Computed values

According to HSE06 with spin-orbit coupling, PtTlNaSe₂ [Cmc2₁, #36] has an overall single-axis fraction of the VBM spin texture (HSE06) of 92 % and a valley splitting at the valence band maximum (HSE06) of 0.000 meV.